rev-vdW-DF2 gives TaNb4N5 (space group R-3m) (at 6 GPa) a volume of 10.5 Å³ per atom.

DFT (PBEsol) gives CsNa2AsO4 (space group I-42m) a volume of 16.8 Å³ per atom.

r2SCAN meta-GGA predicts that Cu3InSn3Bi (space group Pmm2, no. 25) (at 4.5 GPa) has a volume of 21.2 Å³ per atom.

DFT (PBEsol) predicts that Pb7HgSe7Te (space group P3m1, no. 156) has a volume of 34.9 Å³ per atom.

DFT (PBEsol) predicts that ReNiSn (space group P-42m, no. 111) has a volume of 16.4 Å³ per atom.

r2SCAN meta-GGA predicts that Hf2CrSi2 (space group C2/m, no. 12) (no spin) has a volume of 15.9 Å³ per atom.

r2SCAN meta-GGA gives Cd5HgO6 (space group C2/m, no. 12) (-0.8% biaxial strain in the (001) plane) a volume of 13.3 Å³ per atom.

PET-OMAD-S (machine-learned potential) gives CaAu4Hg2 (space group I4/mmm, no. 139) a volume of 20.1 Å³ per atom.